{"formula": "rhombohedral germanium telluride", "case": "(11-20) face, 10.4 Å film", "xc": "PBE0@PBE", "electron affinity [eV]": 3.85, "observed": "GeTe (R3m): electron affinity 4.2 eV (2e+20 carriers per cm³, from Al-Al2O3-GeTe junction, tunnelling)"}
{"formula": "otavite (cadmium carbonate)", "xc": "PBEsol", "maximum phonon frequency at Γ (simulation cell) [cm^-1]": 1390}
{"formula": "Ag2AlInO4", "sg": "No. 162", "xc": "MACE-MPA-0 (machine-learned potential)", "E_form [eV/atom]": -1.61}
{"formula": "Sn3Si", "sg": "No. 156", "xc": "PET-OMAD-S (machine-learned potential)", "mean atomic volume [Å³ per atom]": 30.6}
{"formula": "Pd3Ag2CuSn2", "sg": "No. 25", "xc": "PBEsol", "B_0 [GPa]": 143}
{"formula": "Sn3GeSe8", "sg": "No. 10", "case": "two-dimensional crystal, 2 layers", "xc": "r²SCAN+D3(BJ)", "E_vac − E_VBM [eV]": 6.15}
{"formula": "HfZrSn3S5Se5", "sg": "No. 156", "xc": "PET-OMat-S+D3(BJ) (machine-learned potential)", "shear modulus (VRH average) [GPa]": 21.29, "Young's modulus (Voigt–Reuss–Hill average) [GPa]": 53.45, "second-order elastic constant C11 [GPa]": 118.6, "second-order elastic constant C12 [GPa]": 31.75, "second-order elastic constant C13 [GPa]": 13.45, "second-order elastic constant C33 [GPa]": 35.21}
{"formula": "NiSi2", "sg": "Fm-3m", "case": "(111) surface, 15.6 Å film", "xc": "PBE", "remark": "doubtful: it includes the strain energy of another functional's geometry", "surface formation energy [J/m^2]": 0.99}
{"formula": "WSiC2", "sg": "No. 160", "case": "substitutional Sb on the Si site (Sb_Si), 1 in 7", "xc": "PBEsol", "average DOS within approximately ±0.4 eV of the Fermi level [states/eV per atom]": 0.435}
{"formula": "InAl2AsSb2", "sg": "No. 156", "case": "(11-20) face, 6.6 Å film", "xc": "r2SCAN", "remark": "doubtful: it includes the strain energy of another functional's geometry", "surface formation energy [J/m^2]": 0.57}
{"formula": "GdPd3", "sg": "Pm-3m", "case": "(111) surface, 9.4 Å film", "xc": "PBEsol", "remark": "doubtful", "average DOS within approximately ±0.2 eV of the Fermi level [states/eV per atom]": 0.437, "DOS spin polarization near E_F [%]": 5.44}
{"formula": "HfSnSSe3", "sg": "P3m1", "xc": "PBE+D3(BJ)", "length of lattice vector a [Å]": 3.743, "cell parameter along the c axis [Å]": 12.06}
{"formula": "InGaNAs", "sg": "No. 160", "case": "(11-20) face, 5.6 Å film", "xc": "PBE", "E_vac − E_VBM [eV]": 4.94}
{"formula": "InBr", "sg": "Cmcm", "case": "(010) surface, 18.1 Å film", "xc": "HSE06", "electron affinity [eV]": 3.05}
{"formula": "SrCaPCl", "sg": "No. 123", "case": "(110) face, 6.1 Å film", "xc": "HSE06", "E_vac − E_VBM [eV]": 4.02}
{"formula": "WZrTe4", "sg": "No. 31", "xc": "r²SCAN+D3(BJ)+SOC", "average DOS within approximately ±0.4 eV of the Fermi level [states/eV per atom]": 0.484}
{"formula": "InGaPAs", "sg": "No. 25", "case": "neutral As on the P site (As_P), 32-atom cell, from the pure elements", "xc": "PBEsol", "ΔE_f [eV]": 0.09}
{"formula": "Cr2In", "sg": "I4/mmm", "case": "(100) surface, 9.0 Å film", "xc": "r2SCAN", "surface formation energy [J/m^2]": 1.86}
{"formula": "ScGaGeSiO7", "sg": "P1", "case": "B substituting for Ge, 1 in 4", "xc": "PBEsol", "energy of substitution [eV]": 0.49}
{"formula": "Hf3CN2", "sg": "No. 12", "case": "neutral Hf monovacancy (V_Hf) (site 1 of 2), 30-atom cell, from the pure elements", "xc": "r2SCAN", "ΔE_f [eV]": 3.45}
{"formula": "InAlSb2", "sg": "No. 160", "case": "(11-20) face, 8.9 Å film", "xc": "LDA", "theoretical E_g (direct) [eV]": 1.018}
{"formula": "CoFe", "case": "(110)-oriented film, about 10 Å thick", "xc": "r2SCAN", "workfunction [eV]": 4.99}
{"formula": "Al2TeSe", "case": "substitutional Bi on the Te site (Bi_Te) in a sheet, 1 in 9", "xc": "PBEsol", "theoretical widest band gap in the vicinity of the Fermi level [eV]": 1.039, "theoretical highest occupied to lowest unoccupied eigenvalue gap [eV]": 0.000}
{"formula": "AgCuIn4", "sg": "No. 97", "case": "(100) face, 6.8 Å film", "xc": "r2SCAN", "remark": "doubtful", "average DOS within approximately ±0.2 eV of the Fermi level [states/eV per atom]": 0.418}
{"formula": "CdSnS3", "sg": "R-3", "case": "In substituting for Cd, 1 in 6", "xc": "PBEsol+D3(BJ)", "remark": "doubtful: it includes the strain energy of another functional's geometry", "energy of substitution [eV]": 0.10}
{"formula": "Cd2HgZn2Te5", "sg": "Cm", "xc": "PBEsol", "theoretical band gap [eV]": 0.35}
{"formula": "LaCd4", "sg": "No. 69", "xc": "PET-MAD-S 1.6 (machine-learned potential)", "mean atomic volume [Å³ per atom]": 25.0}
{"formula": "zinc-blende SiGe", "sg": "F-43m", "case": "(110) surface, 5.9 Å film, hydrogen-capped", "xc": "HSE06@PBE", "E_vac − E_VBM [eV]": 5.05}
{"formula": "Al2AsBi", "sg": "No. 160", "case": "(11-20) face, 8.4 Å film", "xc": "LDA", "E_vac − E_VBM [eV]": 4.92}
{"formula": "AlB2-type titanium diboride", "case": "substitutional vanadium on the Ti site, 1 in 8", "xc": "PBE", "remark": "doubtful: it includes the strain energy of another functional's geometry", "energy of substitution [eV]": 0.99}
{"formula": "CoNiGeSi", "sg": "Pmn21", "xc": "PW91", "average DOS within approximately ±0.4 eV of the Fermi level [states/eV per atom]": 0.377}
{"formula": "AlGaAs2", "sg": "No. 123", "case": "substitutional Zn on the Al site (Zn_Al), 1 in 8", "xc": "RPBE", "remark": "doubtful: it includes the strain energy of another functional's geometry", "energy of substitution [eV]": 0.47}